Me-amd loss from adsorbed Al(Me-amd)(CH3)2, giving Al(CH3)2* + Me-amd*, on Al/Sc-terminated Al3Sc(111), Me-amd: N,N'-dimethylacetamidinate; harmonic transition-state theory on r2SCAN+rVV10//rev-vdW-DF2 (remark: the same calculation in rev-vdW-DF2 missed its lab check on barriers); log10 γ at 300 °C, γ = reaction probability per gas-surface collision: -0.3
dissociation of adsorbed SiH2I2 into SiHI2* and H* on Si-terminated NbSi2(10-12) bearing 7.8 CH3 per nm², supercell area of 1.53 nm²; harmonic transition-state theory on r2SCAN+rVV10//rev-vdW-DF2 (remark: the same calculation in rev-vdW-DF2 missed its lab check on clean surfaces' barriers; the surface itself rearranges; the layer rearranges into a higher form than its reference, and a lower one may exist; may include a further rebuilding of the surface; any barrier to entering the layer is left out); common logarithm of the reaction probability per surface collision from the gas phase at 300 °C, layer blocking not included: -11.4
dissociation of adsorbed SiH4 into SiH3* and H* on Si-terminated NiSi2(111) bearing 5.2 CH2CHCH2 per nm², supercell area of 1.15 nm²; harmonic transition-state theory on r2SCAN+rVV10//rev-vdW-DF2 (remark: the same calculation in rev-vdW-DF2 missed its lab check on clean surfaces' barriers; the layer has a lower arrangement that the search missed; the surface itself rearranges; the search may have missed a lower arrangement of the layer); common logarithm of the reaction probability per surface collision from the gas phase at 300 °C, layer blocking not included: -12.9
step Ir(acac)3* → Ir(CH3C(O)CC(CH3)O)(acac)2* + H* on the (211) face of iridium precovered by 5.5 O atoms per nm², 1.82 nm² cell, acac: acetylacetonate; harmonic transition-state theory on RPBE//rev-vdW-DF2 (remark: the layer rearranges into a higher form than its reference, and a lower one may exist; the search may have missed a lower arrangement of the layer; any barrier to entering the layer is left out; may be too fast, as any rise to the separated fragments isn't counted); common logarithm of the reaction probability per surface collision from the gas phase at 300 °C, layer blocking not included: -29.9
dissociation of adsorbed CH3CH(CH3)OH into adsorbed CH3C(CH3)OH and H on Cl-precovered Rh(111) (6.0 Cl atoms per nm²), supercell area of 1.01 nm²; harmonic transition-state theory on RPBE//rev-vdW-DF2 (remark: the barrier may be too high, as the path starts above the reactants' lowest state; the barrier may be too low, as DFT didn't follow the whole path; any barrier to entering the layer is left out; may be too fast, as any rise to the separated fragments isn't counted); common logarithm of the reaction probability per surface collision from the gas phase at 300 °C, layer blocking not included: -15.0
surface reaction O2(ad) → 2 O(ad) on Ru(0001) with coadsorbed CH3 (5.9 nm⁻²), supercell area of 1.02 nm²; harmonic transition-state theory on optB88-vdW//rev-vdW-DF2 (remark: the same calculation in rev-vdW-DF2 missed its lab check on clean surfaces' barriers; any barrier to entering the layer is left out); common logarithm of the reaction probability per surface collision from the gas phase at 300 °C, layer blocking not included: 0.0
cleavage of RuF5* into RuF4* and F* on CsCl-structured RuSi(110) with Ru/Si termination and 14.4 preadsorbed Si per nm², supercell area of 0.97 nm²; harmonic transition-state theory on RPBE//rev-vdW-DF2 (remark: no saddle was found on the path; may be too fast, as any rise to the separated fragments isn't counted; further bonds break past the saddle); log10 γ at 300 °C, γ = reaction probability per gas-surface collision: 0.0
reaction Pt(CH3)3(Cp)* → Pt(cyclo[CCHCHCHCH])(CH3)3* + H* on Si-terminated PtSi(011) (axes b < a < c) precovered with 5.7 Cl per nm², supercell area of 1.58 nm²; harmonic transition-state theory on RPBE//rev-vdW-DF2 (remark: the surface itself rearranges; the layer rearranges into a higher form than its reference, and a lower one may exist; may be too fast, as any rise to the separated fragments isn't counted); common logarithm of the reaction probability per surface collision from the gas phase at 300 °C, layer blocking not included: -29.6
reaction Co(tmeda)Cl2* → Co(CH3N(CH2)CH2CH2N(CH3)CH3)Cl2* + H* on Si-terminated CoSi2(111) precovered with 6.1 I per nm², 1.49 nm² cell, tmeda: tetramethylethylenediamine; harmonic transition-state theory on RPBE//rev-vdW-DF2 (remark: the layer rearranges into a higher form than its reference, and a lower one may exist; the search may have missed a lower arrangement of the layer; the barrier may be too low, as DFT didn't follow the whole path; may be too fast, as any rise to the separated fragments isn't counted); common logarithm of the reaction probability per surface collision from the gas phase at 300 °C, layer blocking not included: -36.2
the reaction SiHCl3* → SiCl3* + H* on Si-terminated tetragonal WSi2(112) precovered with 14.5 Si per nm², 1.24 nm² cell; harmonic transition-state theory on rev-vdW-DF2 (remark: this method missed its lab check on clean surfaces' barriers; the search may have missed a lower arrangement of the layer); log10 γ at 300 °C, γ = reaction probability per gas-surface collision: -4.2
surface dissociation step Al(C2H5)2Cl* + * → Al(C2H5)2* + Cl* on Al/Co-terminated CoAl(110); harmonic transition-state theory on RPBE//rev-vdW-DF2; log10 γ at 300 °C, γ = reaction probability per gas-surface collision: -1.4
the reaction Ti(C6H6)2* → Ti(C6H6)* + C6H6* on Si-terminated C54-TiSi2(111) precovered with 13.2 H per nm², 1.82 nm² cell; harmonic transition-state theory on rev-vdW-DF2 (remark: this method missed its lab check on clean surfaces' barriers; the layer has a lower arrangement that the search missed; the surface itself rearranges; counts from the reactant's rearranged layer; the search may have missed a lower arrangement of the layer; may include a further rebuilding of the surface; any barrier to entering the layer is left out; DFT didn't follow the whole path; the saddle is mainly another motion than the bond's breaking; may be too fast, as any rise to the separated fragments isn't counted); common logarithm of the reaction probability per surface collision from the gas phase at 300 °C, layer blocking not included: -5.0
transfer of one iodine atom from SiH2I2* to the surface, leaving SiH2I*, on Cl-modified CoSi(100) (Co/Si-terminated, 8.5 preadsorbed Cl/nm²), supercell area of 1.17 nm²; harmonic transition-state theory on r2SCAN+rVV10//rev-vdW-DF2 (remark: the same calculation in rev-vdW-DF2 missed its lab check on clean surfaces' barriers; the saddle has no imaginary mode on a rigid slab; the surface itself rearranges; the layer rearranges into a higher form than its reference, and a lower one may exist; the barrier may be too low, as DFT didn't follow the whole path; the slab's lower magnetic state isn't used); common logarithm of the reaction probability per surface collision from the gas phase at 300 °C, layer blocking not included: -23.8
the reaction SiHCl3* → SiHCl2* + Cl* on Ni/Si-terminated NiSi(111) precovered with 1.9 dmap per nm², 1.54 nm² cell, dmap: 1-dimethylamino-2-propoxide; harmonic transition-state theory on rev-vdW-DF2 (remark: this method missed its lab check on clean surfaces' barriers; the layer has a lower arrangement that the search missed; any barrier to entering the layer is left out; the saddle is mainly another motion than the bond's breaking); common logarithm of the reaction probability per surface collision from the gas phase at 300 °C, layer blocking not included: -5.0
decomposition Mo((CH3)3CN)2(N(CH3)2)2(a) → Mo((CH3)3CN)(N(CH3)2)2(a) + (CH3)3CN(a) on pre-covered Mo(321), 5.4 CH3 nm⁻², supercell area of 1.67 nm²; harmonic transition-state theory on RPBE//rev-vdW-DF2 (remark: the barrier may be far too high, as the path may not begin at the reactant's lowest pose; the layer rearranges into a higher form than its reference, and a lower one may exist; the search may have missed a lower arrangement of the layer; no saddle was found on the path; may be too fast, as any rise to the separated fragments isn't counted); common logarithm of the reaction probability per surface collision from the gas phase at 300 °C, layer blocking not included: -56.2
decomposition of SiH2Cl2* to SiH2Cl* + Cl* over silicon-terminated Mo3Si(110) with preadsorbed fluorine (14.8 atoms/nm²), supercell area of 1.35 nm²; harmonic transition-state theory on RPBE//rev-vdW-DF2 (remark: the layer has a lower arrangement that the search missed; the surface itself rearranges; counts from the reactant's rearranged layer; the top may be too high, as its layer is in a higher form than the reactant's; may include a further rebuilding of the surface); common logarithm of the reaction probability per surface collision from the gas phase at 300 °C, layer blocking not included: -35.8
decomposition of SiH3N(CH3)2* to SiH2N(CH3)2* + H* over silicon-terminated tetragonal MoSi2(112) with preadsorbed chlorine (8.1 atoms/nm²), supercell area of 1.24 nm²; harmonic transition-state theory on r2SCAN+rVV10//rev-vdW-DF2 (remark: the same calculation in rev-vdW-DF2 missed its lab check on clean surfaces' barriers; the layer has a lower arrangement that the search missed; the saddle has no imaginary mode on a rigid slab; the surface itself rearranges; may include a further rebuilding of the surface; may be too fast, as any rise to the separated fragments isn't counted); common logarithm of the reaction probability per surface collision from the gas phase at 300 °C, layer blocking not included: -15.9
the reaction SiHCl3* → SiCl3* + H* on Si-terminated IrSi(011) (axes b < a < c) precovered with 5.1 F per nm², 1.57 nm² cell; harmonic transition-state theory on optB88-vdW//rev-vdW-DF2 (remark: the same calculation in rev-vdW-DF2 missed its lab check on clean surfaces' barriers; any barrier to entering the layer is left out; may be too fast, as any rise to the separated fragments isn't counted); common logarithm of the reaction probability per surface collision from the gas phase at 300 °C, layer blocking not included: -2.7
reaction Ru(dmbd)(CO)3* → Ru(CO)3* + dmbd* on Al-terminated RuAl(100) precovered with 1.2 dmbd per nm², 1.61 nm² cell, dmbd: 2,3-dimethylbutadiene; harmonic transition-state theory on RPBE//rev-vdW-DF2 (remark: any barrier to entering the layer is left out; may be too fast, as any rise to the separated fragments isn't counted); common logarithm of the reaction probability per surface collision from the gas phase at 300 °C, layer blocking not included: -12.6